compound & symmetry & method & remark & formation energy [eV atom⁻¹] \\
\hline
Cs2Li4BiSb & Pmm2, #25 & PBEsol & - & -0.55 \\
wurtzite-derived Zn2PN3 & - & r²SCAN+D3(BJ) & doubtful: it includes the strain energy of another functional's geometry & -0.58 \\
Al2TeSe & P-6m2, #187 & r²SCAN+D3(BJ) & - & -0.59 \\
Zn2Si2Sb3As & C2, #5 & LDA & - & 0.01 \\
TiMo4AlC2 & P-6m2, #187 & TM & - & -0.16 \\
In7SnPb & P312, #149 & r²SCAN & - & 0.03 \\
CuAgZnSiSTe3 & P1, #1 & PBEsol & - & -0.20 \\
PbTl2Se2O8 & R-3m & r²SCAN & - & -0.98 \\
LaIBr2 & Cmc21, #36 & optB86b-vdW & - & -2.22 \\
NaLiTe & P42/mmc, #131 & HSE06 & - & -1.06 \\
TaNb2Al & P4/mmm & r²SCAN+SOC & - & -0.20 \\
Lu2TaBiO8 & C2, #5 & r²SCAN+rVV10 & - & -2.92 \\